Compound, Space group, Case, Method, Remark, "Nearest-neighbor distance of Si in bulk, q = +1 [angstrom]", "Lowdin charge of Si, bulk defect in charge state +1 [e]"
gallium arsenide (GaAs), "F4̄3m, #216", "Si on Ga's site at the As core of the Lomer edge dislocation, Burgers vector 1/2⟨110⟩, line along ⟨110⟩, glide plane (001), core structure: 5/7 ring, one defect per 16.0 Å of line", r2SCAN, the crystal between the cell's cores is strongly sheared, 2.40, 0.38